Calculated properties

Compound & System & Theory & Remark & Core-level In 3d binding-energy shift (relative to its element's mean in the defect-free film) [eV] \\
\hline
amorphous InGaZnO4 of low density (4.75 g/cm³) & In atom (with a share of the trapped electrons; neighbours O at 2.11, 2.11 and 2.17 Å; nearest metal Ga at 2.68 Å; 1.59 Å from the defect) at an O vacancy (charge 0; the missing O was bonded to 1 In and 2 Ga; nearest metals In at 1.6 Å, Ga at 1.6 Å, Ga at 2.5 Å, Ga at 3.3 Å and Ga at 3.6 Å) & r2SCAN ΔSCF & not checked against measurements; a learned potential made the glass; includes a lasting rearrangement of the glass & -0.49 \\